Simulation summary

| formula | symmetry | case | functional | remark | result |
|---|---|---|---|---|---|
| ordered Sn$_{0.5}$Ge$_{0.5}$O$_{2}$ | Cmmm, no. 65 | -1.2% (100) biaxial strain | DFT-PBEsol | - | harmonic mean of the directional hole effective masses 1.320 mₑ; strain energy 5.293 meV atom⁻¹; mean in-plane stress (negative in compression) -6.451 GPa |
| BaPbIn$_{4}$O$_{8}$ | Pm, no. 6 | - | DFT-PBEsol | doubtful | harmonic mean of the directional hole effective masses 2.619 mₑ |
| HfZrN2O | I4mm | - | DFT (LDA) | doubtful | harmonic mean of the directional hole effective masses 0.583 mₑ |
| C4H7N3S2 | P21/c | - | rVV10 | doubtful: the cells may differ in a second way, such as a distortion that only some of them made, so their differences needn't come from the stated change | harmonic mean of the directional hole effective masses 1.140 mₑ |
| CaZn$_{5}$O$_{6}$ | P3m1, no. 156 | - | DFT-PBEsol | - | harmonic mean of the directional hole effective masses 0.784 mₑ |
| Ba$_{4}$AgAuO$_{6}$ | Cmcm, no. 63 | at 20 GPa | DFT-PBEsol | - | harmonic mean of the directional hole effective masses 0.545 mₑ |
| HfPtS3Te | P3m1 | +1.5% uniaxial strain along [0001] | r2SCAN+rVV10 | doubtful | harmonic mean of the directional hole effective masses 1.828 mₑ |
| C$_{8}$H$_{6}$I$_{4}$ | P$\bar{1}$, no. 2 | - | r2SCAN+D3(BJ) | - | harmonic mean of the directional hole effective masses 1.216 mₑ |
| nitrogen | Cmcm, no. 63 | - | rev-vdW-DF2 | - | harmonic mean of the directional hole effective masses 6.346 mₑ |
| Cd$_{5}$Zn$_{2}$S$_{6}$Se | R3m, no. 160 | - | DFT (r2SCAN) | - | harmonic mean of the directional hole effective masses 0.384 mₑ |
| CsLuCl$_{2}$Br$_{2}$ | R3m, no. 160 | at 2 GPa | DFT-PBEsol | - | harmonic mean of the directional hole effective masses 1.453 mₑ |
| BaSiS$_{3}$ | C2/m, no. 12 | - | DFT-PBEsol | doubtful | harmonic mean of the directional hole effective masses 1.143 mₑ |
| C$_{5}$H$_{4}$N$_{2}$O$_{3}$S$_{2}$ | P$\bar{1}$, no. 2 | (001)-plane biaxial strain: -3.6%, cell clamped out of plane | DFT (r2SCAN) | - | harmonic mean of the directional hole effective masses 1.670 mₑ |
| mercurous azide | P2$_{1}$/c, no. 14 | at 0.5 GPa | optB88-vdW | - | harmonic mean of the directional hole effective masses 0.811 mₑ |
| LuAgS$_{2}$ | I4$_{1}$md, no. 109 | - | BEEF-vdW | - | harmonic mean of the directional hole effective masses 0.577 mₑ |
| BTe | Fmm2, no. 42 | - | GLLB-SC | doubtful | harmonic mean of the directional hole effective masses 0.291 mₑ |
| YCuS$_{2}$ | C2/m, no. 12 | with the lattice vectors of YCuSe$_{2}$ | DFT (LDA) | - | harmonic mean of the directional hole effective masses 0.685 mₑ |
| Mg$_{2}$SnSe$_{4}$ | I$\bar{4}$2m, no. 121 | - | DFT (r2SCAN) | - | harmonic mean of the directional hole effective masses 0.610 mₑ; arithmetic mean of the Voigt and Reuss shear moduli 12.85 GPa; aggregate Young's modulus Y (VRH) 33.33 GPa; stiffness matrix element C11 37.04 GPa; stiffness matrix element C12 17.15 GPa |
| Ca$_{3}$YNP$_{2}$ | Immm, no. 71 | with the lattice vectors of Ca$_{3}$LaNP$_{2}$ | r2SCAN+rVV10 | - | harmonic mean of the directional hole effective masses 0.287 mₑ |
| ordered MgS$_{0.5}$Te$_{0.5}$ | I$\bar{4}$2d, no. 122 | - | DFT (LDA) | doubtful | harmonic mean of the directional hole effective masses 0.729 mₑ |
| Na$_{4}$HgP$_{2}$ | R$\bar{3}$m, no. 166 | uniaxial [0001] strain of -0.75% | DFT (LDA) | - | harmonic mean of the directional hole effective masses 0.651 mₑ |
| Be$_{2}$SnGePAs$_{3}$ | P1, no. 1 | - | DFT-PBEsol | - | harmonic mean of the directional hole effective masses 0.195 mₑ |
| ordered W$_{0.75}$Mo$_{0.25}$S$_{2}$ | Imm2, no. 44 | -1% (010) biaxial strain | DFT (LDA) | - | harmonic mean of the directional hole effective masses 0.732 mₑ |
| CaHgPH | P6$_{3}$mc, no. 186 | - | AK13 | - | harmonic mean of the directional hole effective masses 2.668 mₑ |